Formula, Space group, Case, Theory, Change of the net moment by a vacancy [μB]
Si4BAsO12, P1, neutral O vacancy, r2SCAN, 0.00
tetragonal InTl2KCl4, No. 139, neutral Cl monovacancy, r²SCAN+rVV10, 0.00
CaZnGa2O5, Cmcm, neutral O vacancy, r2SCAN, 0.00
rhombohedral cuprous ferrite, -, neutral O monovacancy, r²SCAN+U, 0.00
ordered spinel Mn3NiO8, -, neutral O monovacancy, r²SCAN+U, 0.00
trigonal ZnCu2Pt3, No. 164, neutral Zn monovacancy, r2SCAN, 0.00
MgSn(BO3)2, R-3, neutral O vacancy, r2SCAN, 0.00
TlCuHfS3, Cmcm, neutral S vacancy, r²SCAN+rVV10, 0.00
trigonal lithium aluminate, No. 164, neutral Al monovacancy, r2SCAN, 3
Ca2ZnN2, I4/mmm, neutral N vacancy, r²SCAN+rVV10, 0.00
cubic thallium chloride, No. 221, neutral Cl monovacancy, r²SCAN+rVV10, 0.00
rhombohedral magnesium gallate, No. 160, neutral O monovacancy, r2SCAN, 0.00